formula  space group  system  functional  remark  result
Ga2Sr3O6  I4/mmm  (001) face  the study of adsorption in HSE06 (starting from r2SCAN's structures)  at this coverage  adsorption energy of H by HSE06 0.97 eV
AuRbSe3  C2/c  (010) face  the study of adsorption in HSE06 (starting from r2SCAN+rVV10's structures)  -  adsorption energy of H by HSE06 0.68 eV
K8FeSb7S16  C2  (110) surface, slab: large  the study of adsorption in HSE06 (starting from r2SCAN+rVV10's structures)  on one of two sides that nearly tie  adsorption energy of H by HSE06 -0.27 eV
Sn2Pd  Cmce  (100) face  the study of adsorption in HSE06 (starting from r2SCAN's structures)  -  adsorption energy of H by HSE06 0.21 eV; adsorption energy of CO by HSE06 -0.92 eV; adsorption energy of H less that of CO by HSE06 1.13 eV
Pt3AsSe5  P31m  (0001) surface  the study of adsorption in HSE06 (starting from r2SCAN's structures)  at this coverage  adsorption energy of H by HSE06 -0.12 eV; adsorption energy of S by HSE06 0.65 eV; adsorption energy of H less that of S by HSE06 -0.77 eV
Hf2Si3As  Cmcm  (010) surface  the study of adsorption in HSE06 (starting from r2SCAN's structures)  -  adsorption energy of H by HSE06 -0.50 eV; adsorption energy of OH by HSE06 0.21 eV; adsorption energy of H less that of OH by HSE06 -0.71 eV
B17N15  R3m  (11-20) face, slab: large  the study of adsorption in HSE06 (starting from r2SCAN's structures)  -  adsorption energy of H by HSE06 0.04 eV
TiZrScAgTe6  P1  (001) face  the study of adsorption in HSE06 (starting from r2SCAN's structures)  -  adsorption energy of H by HSE06 1.03 eV; adsorption energy of CO by HSE06 -0.51 eV; adsorption energy of H less that of CO by HSE06 1.54 eV